Calculated properties

## (101)-oriented α-cristobalite SiO2 with 4.9 × 10¹⁴ surface NH2 groups/cm², C atom (in C6H18N3Zr; bonded to 3 H and N; one of 6 alike) of the adsorbed product of the step N-H* + Zr(NMe2)4 → N-Zr(NMe2)3* + HNMe2, coverage 0.61 × 10¹⁴ cm⁻²
r²SCAN ΔSCF on r²SCAN+rVV10 geometries results
remark: its lab check passed, but had no case like this; one of several forms of this termination; the surface is metastable, as it has a lower form; the product may have lower forms
core-level C 1s binding energy (from the vacuum level of the adsorbate-free surface, calibrated to one measured line): 289.74 eV

## silicon (001) (clean, 2x1 reconstruction), band of the wag of GeH2 bonded to Ge (one mode per cell) at the reacting site after the step Ge2H6(g) → Ge2H5* + H* (at neighbouring atoms of two dimers in one row (bare Si and bare Ge)), supercell cross-section 2.4 nm²
r²SCAN+rVV10 results
remark: the product may have lower forms
share of the named motion in the band: 80 %

## amorphous oxide of Ga and Zn in the atomic ratio 5:1, Ga atom (with a share of the trapped electrons; neighbours O at 1.83, 1.90 and 1.95 Å; nearest metal Ga at 2.43 Å; 3.82 Å from the defect) at interstitial H (charge -1; as a hydroxyl; nearest metals Ga at 2.4 Å, Ga at 2.5 Å, Ga at 2.8 Å, Ga at 3.0 Å and Ga at 3.2 Å)
HSE06 ΔSCF on r²SCAN geometries results
remark: not checked against measurements; a learned potential made the glass; metals trap two of the electrons; includes a lasting rearrangement of the glass; without the cell's charged background, about 0.2 eV higher per unit of positive charge
core-level Ga 2p binding-energy shift (relative to its element's mean in the defect-free film): -1.06 eV

## indium monophosphide (F-43m), tellurium on the phosphorus sublattice at the In-core 30° Shockley partial dislocation, Burgers vector 1/6⟨112⟩, line along ⟨110⟩, glide plane (111), core structure: glide set, with its core atoms paired along the line, one defect per 16.7 Å of line
r²SCAN results
distance from Te to its nearest atom (at the core, charge +1): 2.85 Å
Löwdin charge of Te (at the core, charge +1): 0.04 e
distance of its best site from the core's centre (charge +1): 2.1 Å
excess Voronoi volume of its best site in the clean core (charge +1): 7.3 %

## SiCl3 on PF3-precovered (1.9 nm⁻²) Ni-terminated δ-Ni2Si(100), b<a<c, cell cross-section 1.05 nm^2
r²SCAN+rVV10//rev-vdW-DF2 results
remark: the same calculation in rev-vdW-DF2 missed its lab check on clean surfaces
formation energy (against HCl(g), SiH4(g) and H2(g)): -4.31 eV
change in adsorption energy from the clean surface (positive if weaker): -0.09 eV

## wurtzite ZnO alloyed with Cd at 8.33% of the cation sites, +2% biaxially strained (0001) film, disorder represented by a single Zn44Cd4O48 SQS, concerted polarization flip through the flat-layered hexagonal structure
HSE06 on r²SCAN+rVV10 geometries results
calculated band gap (at the transition state): 2.62 eV

## Si-rich a-SiN:H (13% H) containing one added Rh atom, in charge state +3, E_F = (E_VBM + E_CBM)/2, averaged over the most favourable site per cell
DD-PBE0 on r²SCAN geometries results
remark: not checked against measurements; the glass is a bond-switching model
solution energy (against a free Rh atom): -0.35 eV

## Zn→Ir substitution (Zn in place of Ir) at the Σ3 (112)[1-10] symmetric tilt GB in CsCl-structure IrAl, area per solute atom of 0.88 nm²
RPBE results
remark: not checked against measurements
Rice-Wang change in the work of separation per solute atom (negative if embrittling) (solute at its most stable site on either fracture surface): -1.48 eV

## amorphous oxide of Ga and Zn in the atomic ratio 2:1, O atom (bonded to 3 Ga and 1 Zn; 2.58 Å from the defect) at an O vacancy holding one H (charge +1; as H on metal; the missing O was bonded to 3 Ga; nearest metals Ga at 1.7 Å, Ga at 2.1 Å, Ga at 3.0 Å, Ga at 3.0 Å and Zn at 3.1 Å)
r²SCAN results
remark: such values missed their lab check; a learned potential made the glass; the sign means little, as η is near 1
quadrupole coupling C_Q of ¹⁷O: -2.73 MHz
field-gradient asymmetry η: 0.99

## amorphous oxide of In and Zn in the atomic ratio 1:3, Zn atom (bonded to 4 O at 1.94 to 2.10 Å) (the lower in coupling of 2 such), defect-free, melt-quenched sample 5
LAK on r²SCAN geometries results
remark: such values missed their lab check; a learned potential made the glass; the sign means little, as η is near 1
quadrupole coupling C_Q of ⁶⁷Zn: 21.0 MHz

## metathesis reaction WHF5 + SiH4 → WH2F4 + SiH3F in the gas phase
CCSD(T)//ωB97X-D3(BJ) results
remark: not checked against measurements
reaction enthalpy at 298 K: -41.2 kJ/mol

## amorphous Ta2O5 with 4.7 OH per nm², N atom (in C7H12HfNO; bonded to 2 C and Hf; accepting an H bond from O) of the adsorbed product of the step O-Hf(C5H5)(NMe2)2* + H2O → O-Hf(C5H5)(NMe2)(OH)* + HNMe2 (earlier: HfCp(NMe2)3 binds at O-H and loses NMe2 as HNMe2), coverage 0.79 per nm²
HSE06 ΔSCF on r²SCAN+rVV10 geometries results
remark: its lab check passed, but had no case like this; one small patch, and a learned potential made the glass; the surface is metastable, as it has a lower form; the product may have lower forms
core-level N 1s binding energy (from the vacuum level of the adsorbate-free surface, calibrated to one measured line): 402.87 eV